First-principles data

[rev-vdW-DF2] NbHfSe2Te2 [P2/m], sheet, 1 layer: avg. NN distance rNN = 2.698 angstrom, thickness between the outermost atoms = 3.801 angstrom, cell parameter a = 3.677 angstrom, unit-cell parameter b = 6.353 angstrom
[r2SCAN] trigonal SnSi2CGe2 [#156], (11-20)-oriented surface, 5.7 Å thick layer: avg. NN distance rNN = 2.175 angstrom, distance between the top and bottom atomic planes of the slab = 4.792 angstrom, minimum nearest-neighbour distance = 1.775 angstrom
[PBE] Ni2GeSi [Pmn21], (010) surface, 10.7 Å film: avg. NN distance rNN = 2.332 angstrom, distance between the top and bottom atomic planes of the slab = 9.869 angstrom, minimum nearest-neighbour distance = 2.270 angstrom
[PBEsol] B1 PbSe, (001)-oriented surface, 6.1 Å thick layer: avg. NN distance rNN = 2.794 angstrom, distance between the top and bottom atomic planes of the slab = 2.844 angstrom, minimum nearest-neighbour distance = 2.794 angstrom
[PBEsol] SnSiO4 [Pmn21], (100) surface, 4.4 Å film: avg. NN distance rNN = 1.738 angstrom, distance between the top and bottom atomic planes of the slab = 4.622 angstrom, minimum nearest-neighbour distance = 1.549 angstrom
[r2SCAN] cubic CdO [#225], (110)-oriented surface, 6.6 Å thick layer: avg. NN distance rNN = 2.260 angstrom, distance between the top and bottom atomic planes of the slab = 4.858 angstrom, minimum nearest-neighbour distance = 2.253 angstrom
[PBE] SnBi, thin film exposing the (100) face, ~9 Å thick, outermost Sn replaced by Pb: avg. NN distance rNN = 3.140 angstrom, thickness between the outermost atoms = 6.341 angstrom, dNN between a substituted site and the rest of the film = 3.174 angstrom
[PBE] rhombohedral Si3C [#160], (11-20)-oriented surface, 5.1 Å thick layer: avg. NN distance rNN = 1.986 angstrom, distance between the top and bottom atomic planes of the slab = 4.548 angstrom, minimum nearest-neighbour distance = 1.813 angstrom